crystal	symmetry	system	method	result
alpha-rhombohedral elemental boron	-	uniaxial strain ε = -1.5% along [11-20]	PET-OMAD-S (machine-learned potential)	E(ε) − E(0) 2.240 meV/atom; uniaxial stress (tension positive) -6.746 GPa
beta-tellurium(VI) oxide	-	(0001) biaxial strain, ε = +2.4%	LAK	E(ε) − E(0) 5.073 meV/atom; ⟨σ_∥⟩ (tension positive) 3.468 GPa
chalcopyrite zinc tin diphosphide	I-42d, tetragonal	uniaxial strain ε = -0.8% along [001]	LDA	E(ε) − E(0) 0.357 meV/atom; uniaxial stress (tension positive) -0.648 GPa
Pb2SnSSe2	P-3m1, trigonal	(10-10) biaxial strain, ε = +1%	optB86b-vdW	E(ε) − E(0) 1.401 meV/atom; ⟨σ_∥⟩ (tension positive) 0.834 GPa
Sr2AgAuO4	C2/m, monoclinic	(100) biaxial strain, ε = +1%	PBEsol+D3(BJ)	E(ε) − E(0) 1.027 meV/atom; ⟨σ_∥⟩ (tension positive) 1.333 GPa
ditantalum pentoxide	Pmmn, orthorhombic	uniaxial strain ε = -1% along [001]	PET-MAD-S 1.6 (machine-learned potential)	E(ε) − E(0) 1.528 meV/atom; uniaxial stress (tension positive) -4.579 GPa
NaCl-type baria	-	uniaxial strain ε = +2.4% along [001]	r2SCAN	E(ε) − E(0) 3.679 meV/atom; uniaxial stress (tension positive) 2.213 GPa
In3GaAlSb5	R3m, rhombohedral	applied [0001]–[1-100] shear of +4.5%	HSE12s+SOC	E(ε) − E(0) 4.954 meV/atom; τ 1.078 GPa